Calculated properties

- Na3ScBr6 (P-31c): r2SCAN+rVV10 shifted to the HSE06 gap ordinary refractive index at 589 nm 1.80, nc(589 nm) 1.82